Computed values

crystal	space group	system	method	remark	result
GaGe2Sb	No. 122	-	OFR2	-	D(E) averaged from about 0.4 eV below to about 0.4 eV above EF 0.060 states/eV per atom
Ru-Rh-Co-Ni compound RuRhCoNi2	No. 8	-	DFT (PBEsol)	-	D(E) averaged from about 0.4 eV below to about 0.4 eV above EF 1.492 states/eV per atom; spin polarization near the Fermi level -10.61 %; largest atomic spin magnetic moment 0.957 μ_B; ΔE_mix vs. Cm RuRhCo3 and Cm RuRhNi3 13.24 meV per atom
α-tantalum metal	-	yttrium on a lattice site (Y(Ta)), 6.25% Y	MS-PBEl	-	D(E) averaged from about 0.4 eV below to about 0.4 eV above EF 1.334 states/eV per atom
ruthenium cobalt silicide (Ru3Co5Si8)	No. 146	neutral cobalt vacancy (V(Co)) (next to 7 Si), 32-atom cell	DFT (PBEsol)	-	D(E) averaged from about 0.4 eV below to about 0.4 eV above EF 0.536 states/eV per atom; spin polarization near the Fermi level -5.02 %; M_tot per cell 1.289 μ_B; largest atomic spin magnetic moment 0.318 μ_B
Sc2Rh4ZnSn	R-3m	In substituting for Zn, 1 in 4	r²SCAN+rVV10	-	D(E) averaged from about 0.4 eV below to about 0.4 eV above EF 0.396 states/eV per atom
zirconium niobium aluminum carbide (ZrNbAlC)	No. 164	germanium incorporated on the aluminum sublattice (Ge(Al)), 1 in 8	HSE12	-	D(E) averaged from about 0.4 eV below to about 0.4 eV above EF 0.263 states/eV per atom
AlB2-type HfB2	P6/mmm	Te substituting for B, 1 in 16	HSE06 hybrid DFT	-	D(E) averaged from about 0.4 eV below to about 0.4 eV above EF 0.229 states/eV per atom
Cu4Ca2Si3P	No. 99	neutral silicon-on-phosphorus antisite defect (Si(P)), 40-atom cell	DFT (PBEsol)	-	D(E) averaged from about 0.4 eV below to about 0.4 eV above EF 0.279 states/eV per atom
ordered Zr0.4Ti0.6C	No. 166	neutral titanium-on-zirconium antisite defect (Ti(Zr)), 40-atom cell	DFT (PBEsol)	-	D(E) averaged from about 0.4 eV below to about 0.4 eV above EF 0.169 states/eV per atom
Hf2TaSe4Te2	P3m1	neutral Se vacancy (site 2 of 4), 36-atom cell	HSE06+D3(BJ)	-	D(E) averaged from about 0.4 eV below to about 0.4 eV above EF 0.326 states/eV per atom
Ti-Rh-Cu-Al compound TiRhCuAl	No. 216	-	HSE06 hybrid DFT	-	D(E) averaged from about 0.4 eV below to about 0.4 eV above EF 0.558 states/eV per atom
Sc-Ir-Co compound Sc4IrCo2	No. 166	aluminum incorporated on the cobalt sublattice (Al(Co)), 1 in 8	HSE06 hybrid DFT	-	D(E) averaged from about 0.4 eV below to about 0.4 eV above EF 0.464 states/eV per atom
Ta4RhCo	P4/mcc	Fe substituting for Co, 1 in 4	HSE06 hybrid DFT	-	D(E) averaged from about 0.4 eV below to about 0.4 eV above EF 0.627 states/eV per atom
Mg2TiGa	P4/mmm	neutral Ti vacancy, 32-atom cell	HSE06 hybrid DFT	-	D(E) averaged from about 0.4 eV below to about 0.4 eV above EF 0.405 states/eV per atom
keithconnite (Pd20Te7)	-	-	SG4	-	D(E) averaged from about 0.4 eV below to about 0.4 eV above EF 0.461 states/eV per atom
platinum silver boride (Pt2AgB)	No. 11	-	DFT (PBEsol)	-	D(E) averaged from about 0.4 eV below to about 0.4 eV above EF 0.262 states/eV per atom
Mg3Y3IrCuZn	P3	neutral Mg-on-Y antisite, 27-atom cell	HISS	-	D(E) averaged from about 0.4 eV below to about 0.4 eV above EF 0.585 states/eV per atom
GeBiSbTe4	No. 3	neutral antimony-on-germanium antisite defect (Sb(Ge)) (6-fold site), 28-atom cell	DFT (PBEsol)	-	D(E) averaged from about 0.4 eV below to about 0.4 eV above EF 0.287 states/eV per atom
MnCo2Al	Fm-3m	Fe substituting for Co, 1 in 16	BEEF-vdW	doubtful	D(E) averaged from about 0.4 eV below to about 0.4 eV above EF 0.713 states/eV per atom; spin polarization near the Fermi level 56.68 %; M_tot per cell 31.2 μ_B; largest atomic spin magnetic moment 2.747 μ_B
Zr-Pt-Cu-Al compound Zr3PtCu2Al3	No. 157	-	r2SCAN meta-GGA	-	D(E) averaged from about 0.4 eV below to about 0.4 eV above EF 0.490 states/eV per atom
potassium zirconium tantalum oxide (K2ZrTaO6)	No. 225	neutral zirconium vacancy (V(Zr)), 40-atom cell	HSE12	-	D(E) averaged from about 0.4 eV below to about 0.4 eV above EF 0.450 states/eV per atom
Zr-Pd-Zn compound ZrPd6Zn	No. 123	-	optB88-vdW	-	D(E) averaged from about 0.4 eV below to about 0.4 eV above EF 0.615 states/eV per atom
Ti2PtSi2	P4/mbm	neutral Ti-on-Pt antisite, 30-atom cell	DFT (PBEsol)	-	D(E) averaged from about 0.4 eV below to about 0.4 eV above EF 0.646 states/eV per atom
scandium sulfide (Sc4S3)	No. 65	selenium incorporated on the sulfur sublattice (Se(S)) (site 1 of 2), 1 in 12	DFT-LDA	-	D(E) averaged from about 0.4 eV below to about 0.4 eV above EF 0.578 states/eV per atom